r2SCAN gives migration of the Sn interstitial in hexagonal tantalum nitride (TaN) in P-62m a Q_Bader(Sn), lowest-energy state of -0.63 e, a magnetic moment of Sn in the lowest-energy state of 0 μ_B, a ΔV_rel (ground state) of 27.3 Å³, a shortest Sn-Ta distance in the lowest-energy state of 2.42 Å and a shortest Sn-N distance in the lowest-energy state of 2.82 Å.